DFT results

* TlHHfF6 (P1): PBEsol heat of formation -2.83 eV per atom
* ScGaS3 (P21/m): rVV10 heat of formation -1.39 eV per atom
* Ge4 Hf1 Ta1 (C2/m): PET-OMat-S (machine-learned potential) heat of formation -0.21 eV per atom
* Rb1 S4 Tl1 Y2 (P-6m2): PBEsol+SOC heat of formation -1.71 eV per atom
* Cd6Te5Se (Cm): r²SCAN heat of formation -0.59 eV per atom
* ditungsten nitride (P63/mmc): r²SCAN heat of formation -0.25 eV per atom [experimental value: W2N (face-centred cubic, Fm-3m): formation enthalpy -17.2 kcal/mol, or -0.249 eV/atom]
* Al1 Sn1 Te3 (P-31m): r2SCAN+rVV10 heat of formation -0.28 eV per atom
* YTiO (P4/nmm): HSE06 heat of formation -1.94 eV per atom